crystal	system	functional	remark	number of free electrons per dopant
Re-substituted InGaZnO$_4$ (R3m, 11.1% of the In sublattice, 1.4×10²¹ cm⁻³)	gallium and zinc occupying different crystal layers, neutral dopant superlattice, r2SCAN cell parameters of the undoped host, SOC excluded	r2SCAN	not checked against measurements; one dopant per cell can't show mixed charge states	1